{"compound": "Sr₂TiRuO₆", "space_group": "Fm3̄m", "system": "neutral titanium-on-strontium antisite defect (Ti_Sr), 40-atom cell", "method": "DFT (LDA)", "electronic DOS in a window of about ±0.4 eV centered on the Fermi energy [states/eV per atom]": 0.418, "spin polarisation near the Fermi level [%]": -18.79, "net μ_spin per cell [μ_B]": 3.756, "max. atomic spin moment m_s [μ_B]": 0.801}